Computed values

When amorphous Ge25Si39S36 (at.%) is calculated with r2SCAN+rVV10 (remark: a learned potential made the glass; this method failed its lab check; its conductivities tend to be low), the Allen-Feldman thermal conductivity (100 K) is 0.244 W/(m K), the Allen-Feldman thermal conductivity (150 K) is 0.283 W/(m K), the Allen-Feldman thermal conductivity (200 K) is 0.303 W/(m K), the Allen-Feldman thermal conductivity (250 K) is 0.314 W/(m K), the Allen-Feldman thermal conductivity (400 K) is 0.328 W/(m K) and the Allen-Feldman thermal conductivity (500 K) is 0.331 W/(m K). When amorphous Ge20Se50Te30 is calculated with r2SCAN+rVV10 (remark: a learned potential made the glass; this method failed its lab check; its conductivities tend to be low), the Allen-Feldman thermal conductivity (100 K) is 0.115 W/(m K), the Allen-Feldman thermal conductivity (150 K) is 0.121 W/(m K), the Allen-Feldman thermal conductivity (200 K) is 0.123 W/(m K), the Allen-Feldman thermal conductivity (250 K) is 0.124 W/(m K), the Allen-Feldman thermal conductivity (400 K) is 0.125 W/(m K) and the Allen-Feldman thermal conductivity (500 K) is 0.125 W/(m K). When amorphous Ge25As14Se61 (at.%) is calculated with r2SCAN+rVV10 (remark: a learned potential made the glass; this method failed its lab check; its conductivities tend to be low), the Allen-Feldman thermal conductivity (600 K) is 0.153 W/(m K). We ran r2SCAN+rVV10 on amorphous As25Te21Se54 (at.%) (remark: a learned potential made the glass; this method failed its lab check; its conductivities tend to be low) and found that its Allen-Feldman thermal conductivity (100 K) is 0.135 W/(m K), its Allen-Feldman thermal conductivity (150 K) is 0.141 W/(m K), its Allen-Feldman thermal conductivity (200 K) is 0.143 W/(m K), its Allen-Feldman thermal conductivity (250 K) is 0.145 W/(m K), its Allen-Feldman thermal conductivity (400 K) is 0.146 W/(m K) and its Allen-Feldman thermal conductivity (500 K) is 0.146 W/(m K). When amorphous C50H50 at 2.273 g/cm³ is calculated with r2SCAN+rVV10 (remark: a learned potential made the glass; the glass is under strong stress; this method failed its lab check; its conductivities tend to be low), the Allen-Feldman thermal conductivity (100 K) is 0.406 W/(m K), the Allen-Feldman thermal conductivity (150 K) is 0.701 W/(m K), the Allen-Feldman thermal conductivity (200 K) is 0.963 W/(m K), the Allen-Feldman thermal conductivity (250 K) is 1.19 W/(m K), the Allen-Feldman thermal conductivity (400 K) is 1.69 W/(m K) and the Allen-Feldman thermal conductivity (500 K) is 1.91 W/(m K). When amorphous B37C8H30N25 (ρ = 2.038 g/cm³) is calculated with r2SCAN+rVV10 (remark: a learned potential made the glass; this method failed its lab check; its conductivities tend to be low), the Allen-Feldman thermal conductivity (600 K) is 1.68 W/(m K). When amorphous Ge14Se86 (at.%) is calculated with r2SCAN+rVV10 (remark: a learned potential made the glass; this method failed its lab check; its conductivities tend to be low), the Allen-Feldman thermal conductivity (100 K) is 0.118 W/(m K), the Allen-Feldman thermal conductivity (150 K) is 0.124 W/(m K), the Allen-Feldman thermal conductivity (200 K) is 0.126 W/(m K), the Allen-Feldman thermal conductivity (250 K) is 0.128 W/(m K), the Allen-Feldman thermal conductivity (400 K) is 0.129 W/(m K) and the Allen-Feldman thermal conductivity (500 K) is 0.129 W/(m K). When amorphous SnO2–In2O3 (75 mol% SnO2, 25 mol% In2O3) is calculated with r2SCAN+rVV10 (remark: a learned potential made the glass; this method failed its lab check; its conductivities tend to be low), the Allen-Feldman thermal conductivity (600 K) is 0.898 W/(m K). We ran r2SCAN+rVV10 on amorphous O60Ga40 (remark: a learned potential made the glass; this method failed its lab check; its conductivities tend to be low) and found that its Allen-Feldman thermal conductivity (100 K) is 0.498 W/(m K), its Allen-Feldman thermal conductivity (150 K) is 0.674 W/(m K), its Allen-Feldman thermal conductivity (200 K) is 0.792 W/(m K), its Allen-Feldman thermal conductivity (250 K) is 0.873 W/(m K), its Allen-Feldman thermal conductivity (400 K) is 1.00 W/(m K) and its Allen-Feldman thermal conductivity (500 K) is 1.04 W/(m K). When amorphous Ge5Te45Se50 (at.%) is calculated with r2SCAN+rVV10 (remark: a learned potential made the glass; this method failed its lab check; its conductivities tend to be low), the Allen-Feldman thermal conductivity (600 K) is 0.134 W/(m K). We ran r2SCAN+rVV10 on amorphous (ZrO2)0.675(Ta2O5)0.225(Al2O3)0.099 (remark: a learned potential made the glass; this method failed its lab check; its conductivities tend to be low) and found that its Allen-Feldman thermal conductivity (100 K) is 0.411 W/(m K), its Allen-Feldman thermal conductivity (150 K) is 0.580 W/(m K), its Allen-Feldman thermal conductivity (200 K) is 0.705 W/(m K), its Allen-Feldman thermal conductivity (250 K) is 0.797 W/(m K), its Allen-Feldman thermal conductivity (400 K) is 0.949 W/(m K) and its Allen-Feldman thermal conductivity (500 K) is 0.998 W/(m K). We ran r2SCAN+rVV10 on amorphous Ge46Si17Se37 (at.%) (remark: a learned potential made the glass; this method failed its lab check; its conductivities tend to be low) and found that its Allen-Feldman thermal conductivity (100 K) is 0.199 W/(m K), its Allen-Feldman thermal conductivity (150 K) is 0.218 W/(m K), its Allen-Feldman thermal conductivity (200 K) is 0.226 W/(m K), its Allen-Feldman thermal conductivity (250 K) is 0.230 W/(m K), its Allen-Feldman thermal conductivity (400 K) is 0.235 W/(m K) and its Allen-Feldman thermal conductivity (500 K) is 0.236 W/(m K). When amorphous (SiO2)0.59(MgO)0.41 is calculated with r2SCAN+rVV10 (remark: a learned potential made the glass; this method failed its lab check; its conductivities tend to be low), the Allen-Feldman thermal conductivity (100 K) is 0.483 W/(m K), the Allen-Feldman thermal conductivity (150 K) is 0.697 W/(m K), the Allen-Feldman thermal conductivity (200 K) is 0.844 W/(m K), the Allen-Feldman thermal conductivity (250 K) is 0.946 W/(m K), the Allen-Feldman thermal conductivity (400 K) is 1.12 W/(m K) and the Allen-Feldman thermal conductivity (500 K) is 1.18 W/(m K). We ran r2SCAN+rVV10 on amorphous ZrO2-HfO2 (molar ratio 58:42) (remark: a learned potential made the glass; this method failed its lab check; its conductivities tend to be low) and found that its Allen-Feldman thermal conductivity (100 K) is 0.448 W/(m K), its Allen-Feldman thermal conductivity (150 K) is 0.635 W/(m K), its Allen-Feldman thermal conductivity (200 K) is 0.773 W/(m K), its Allen-Feldman thermal conductivity (250 K) is 0.871 W/(m K), its Allen-Feldman thermal conductivity (400 K) is 1.02 W/(m K) and its Allen-Feldman thermal conductivity (500 K) is 1.07 W/(m K). When amorphous (Ta2O5)0.54(SiO2)0.206(TiO2)0.206(Ga2O3)0.048 is calculated with r2SCAN+rVV10 (remark: a learned potential made the glass; this method failed its lab check; its conductivities tend to be low), the Allen-Feldman thermal conductivity (100 K) is 0.350 W/(m K), the Allen-Feldman thermal conductivity (150 K) is 0.469 W/(m K), the Allen-Feldman thermal conductivity (200 K) is 0.555 W/(m K), the Allen-Feldman thermal conductivity (250 K) is 0.621 W/(m K), the Allen-Feldman thermal conductivity (400 K) is 0.739 W/(m K) and the Allen-Feldman thermal conductivity (500 K) is 0.780 W/(m K). We ran r2SCAN+rVV10 on amorphous (ZnO)0.625(SnO2)0.239(Ga2O3)0.074(Al2O3)0.062 (remark: a learned potential made the glass; this method failed its lab check; its conductivities tend to be low) and found that its Allen-Feldman thermal conductivity (600 K) is 0.900 W/(m K). We ran r2SCAN+rVV10 on amorphous (HfO2)0.551(TiO2)0.326(Al2O3)0.124 (remark: a learned potential made the glass; this method failed its lab check; its conductivities tend to be low) and found that its Allen-Feldman thermal conductivity (100 K) is 0.380 W/(m K), its Allen-Feldman thermal conductivity (150 K) is 0.562 W/(m K), its Allen-Feldman thermal conductivity (200 K) is 0.707 W/(m K), its Allen-Feldman thermal conductivity (250 K) is 0.816 W/(m K), its Allen-Feldman thermal conductivity (400 K) is 0.999 W/(m K) and its Allen-Feldman thermal conductivity (500 K) is 1.06 W/(m K). When amorphous Zr93Y7 oxide is calculated with r2SCAN+rVV10 (remark: a learned potential made the glass; this method failed its lab check; its conductivities tend to be low), the Allen-Feldman thermal conductivity (600 K) is 1.24 W/(m K). We ran r2SCAN+rVV10 on amorphous Si50La30Hf20 oxide (remark: a learned potential made the glass; this method failed its lab check; its conductivities tend to be low) and found that its Allen-Feldman thermal conductivity (600 K) is 0.714 W/(m K). When amorphous Ag19Ge20Te61 (at.%) is calculated with r2SCAN+rVV10 (remark: a learned potential made the glass; this method failed its lab check; its conductivities tend to be low), the Allen-Feldman thermal conductivity (100 K) is 0.152 W/(m K), the Allen-Feldman thermal conductivity (150 K) is 0.158 W/(m K), the Allen-Feldman thermal conductivity (200 K) is 0.160 W/(m K), the Allen-Feldman thermal conductivity (250 K) is 0.161 W/(m K), the Allen-Feldman thermal conductivity (400 K) is 0.163 W/(m K) and the Allen-Feldman thermal conductivity (500 K) is 0.163 W/(m K). When amorphous Ge7Sb35Se8S50 (at.%) is calculated with r2SCAN+rVV10 (remark: a learned potential made the glass; this method failed its lab check; its conductivities tend to be low), the Allen-Feldman thermal conductivity (100 K) is 0.147 W/(m K), the Allen-Feldman thermal conductivity (150 K) is 0.162 W/(m K), the Allen-Feldman thermal conductivity (200 K) is 0.169 W/(m K), the Allen-Feldman thermal conductivity (250 K) is 0.173 W/(m K), the Allen-Feldman thermal conductivity (400 K) is 0.178 W/(m K) and the Allen-Feldman thermal conductivity (500 K) is 0.180 W/(m K). We ran r2SCAN+rVV10 on amorphous Al2O3–Nb2O5 (79 mol% Al2O3, 21 mol% Nb2O5) (remark: a learned potential made the glass; this method failed its lab check; its conductivities tend to be low) and found that its Allen-Feldman thermal conductivity (100 K) is 0.495 W/(m K), its Allen-Feldman thermal conductivity (150 K) is 0.774 W/(m K), its Allen-Feldman thermal conductivity (200 K) is 0.988 W/(m K), its Allen-Feldman thermal conductivity (250 K) is 1.15 W/(m K), its Allen-Feldman thermal conductivity (400 K) is 1.42 W/(m K) and its Allen-Feldman thermal conductivity (500 K) is 1.50 W/(m K). When amorphous Al0.83Hf0.17O0.74N0.56 is calculated with r2SCAN+rVV10 (remark: a learned potential made the glass; this method failed its lab check; its conductivities tend to be low), the Allen-Feldman thermal conductivity (600 K) is 1.37 W/(m K). When amorphous HfO2–Al2O3 (96.4 mol% HfO2, 3.6 mol% Al2O3) is calculated with r2SCAN+rVV10 (remark: a learned potential made the glass; this method failed its lab check; its conductivities tend to be low), the Allen-Feldman thermal conductivity (600 K) is 1.04 W/(m K). When amorphous Sn11Te89 (at.%) is calculated with r2SCAN+rVV10 (remark: a learned potential made the glass; this method failed its lab check; its conductivities tend to be low), the Allen-Feldman thermal conductivity (100 K) is 0.151 W/(m K), the Allen-Feldman thermal conductivity (150 K) is 0.157 W/(m K), the Allen-Feldman thermal conductivity (200 K) is 0.159 W/(m K), the Allen-Feldman thermal conductivity (250 K) is 0.160 W/(m K), the Allen-Feldman thermal conductivity (400 K) is 0.161 W/(m K) and the Allen-Feldman thermal conductivity (500 K) is 0.161 W/(m K). We ran r2SCAN+rVV10 on amorphous Ge21As20S59 (at.%) (remark: a learned potential made the glass; this method failed its lab check; its conductivities tend to be low) and found that its Allen-Feldman thermal conductivity (100 K) is 0.160 W/(m K), its Allen-Feldman thermal conductivity (150 K) is 0.179 W/(m K), its Allen-Feldman thermal conductivity (200 K) is 0.190 W/(m K), its Allen-Feldman thermal conductivity (250 K) is 0.197 W/(m K), its Allen-Feldman thermal conductivity (400 K) is 0.205 W/(m K) and its Allen-Feldman thermal conductivity (500 K) is 0.207 W/(m K). We ran r2SCAN+rVV10 on amorphous Ge20Si31Te49 (at.%) (remark: a learned potential made the glass; this method failed its lab check; its conductivities tend to be low) and found that its Allen-Feldman thermal conductivity (100 K) is 0.127 W/(m K), its Allen-Feldman thermal conductivity (150 K) is 0.134 W/(m K), its Allen-Feldman thermal conductivity (200 K) is 0.138 W/(m K), its Allen-Feldman thermal conductivity (250 K) is 0.140 W/(m K), its Allen-Feldman thermal conductivity (400 K) is 0.142 W/(m K) and its Allen-Feldman thermal conductivity (500 K) is 0.142 W/(m K). We ran r2SCAN+rVV10 on amorphous (In2O3)0.307(SnO2)0.392(ZrO2)0.301 (remark: a learned potential made the glass; this method failed its lab check; its conductivities tend to be low) and found that its Allen-Feldman thermal conductivity (600 K) is 1.00 W/(m K). We ran r2SCAN+rVV10 on amorphous As27Ge27S26Se20 (remark: a learned potential made the glass; this method failed its lab check; its conductivities tend to be low) and found that its Allen-Feldman thermal conductivity (600 K) is 0.184 W/(m K). We ran r2SCAN+rVV10 on amorphous (In2O3)0.273(Al2O3)0.165(SiO2)0.288(SnO2)0.273 (remark: a learned potential made the glass; this method failed its lab check; its conductivities tend to be low) and found that its Allen-Feldman thermal conductivity (600 K) is 0.847 W/(m K). When amorphous In2O3–Al2O3 (66 mol% In2O3, 34 mol% Al2O3) is calculated with r2SCAN+rVV10 (remark: a learned potential made the glass; this method failed its lab check; its conductivities tend to be low), the Allen-Feldman thermal conductivity (600 K) is 0.896 W/(m K). When amorphous Ge36Te14S50 (at.%) is calculated with r2SCAN+rVV10 (remark: a learned potential made the glass; this method failed its lab check; its conductivities tend to be low), the Allen-Feldman thermal conductivity (100 K) is 0.148 W/(m K), the Allen-Feldman thermal conductivity (150 K) is 0.164 W/(m K), the Allen-Feldman thermal conductivity (200 K) is 0.172 W/(m K), the Allen-Feldman thermal conductivity (250 K) is 0.177 W/(m K), the Allen-Feldman thermal conductivity (400 K) is 0.183 W/(m K) and the Allen-Feldman thermal conductivity (500 K) is 0.184 W/(m K).